{"formula": "monoclinic Li2VF5", "sg": "C2/c", "xc": "r2SCAN+U, Reuss's bound at 300 K", "B_Reuss at 300 K at the r2SCAN+U level [GPa]": 50.9}
{"formula": "monoclinic Mn5O8", "sg": "C2/m", "xc": "r2SCAN+U, Reuss's bound at 300 K", "B_Reuss at 300 K at the r2SCAN+U level [GPa]": 147.8}
{"formula": "rhombohedral NiPtF6", "sg": "R-3", "xc": "r2SCAN+U, Reuss's bound at 300 K", "B_Reuss at 300 K at the r2SCAN+U level [GPa]": 39.7}